{"formula": "monoclinic Y2SnS4", "sg": "C2/m", "case": "119Sn Mössbauer spectrum", "xc": "r²SCAN+rVV10", "Sn Mössbauer isomer shift with respect to CaSnO3 or SnO2 [mm/s]": 4.07, "nuclear quadrupole splitting of Sn [mm/s]": 0.39, "main component Vzz of the EFG tensor at Sn [×10²¹ V/m²]": -4.74, "ηQ(Sn)": 0.04}
{"formula": "ScAgInSn", "sg": "Pmmm", "case": "119Sn Mössbauer spectrum", "xc": "r²SCAN", "Sn Mössbauer isomer shift with respect to CaSnO3 or SnO2 [mm/s]": 2.05, "nuclear quadrupole splitting of Sn [mm/s]": -1.80, "main component Vzz of the EFG tensor at Sn [×10²¹ V/m²]": 21.5, "ηQ(Sn)": 0.28}
{"formula": "orthorhombic ZrGaSn", "sg": "Cmcm", "case": "119Sn Mössbauer spectrum", "xc": "r²SCAN", "Sn Mössbauer isomer shift with respect to CaSnO3 or SnO2 [mm/s]": 1.90, "nuclear quadrupole splitting of Sn [mm/s]": 1.12, "main component Vzz of the EFG tensor at Sn [×10²¹ V/m²]": -13.4, "ηQ(Sn)": 0.23}
{"formula": "monoclinic Ti4InSn", "sg": "C2/m", "case": "119Sn Mössbauer spectrum", "xc": "r²SCAN", "Sn Mössbauer isomer shift with respect to CaSnO3 or SnO2 [mm/s]": 1.66, "nuclear quadrupole splitting of Sn [mm/s]": -1.07, "main component Vzz of the EFG tensor at Sn [×10²¹ V/m²]": 12.9, "ηQ(Sn)": 0.07}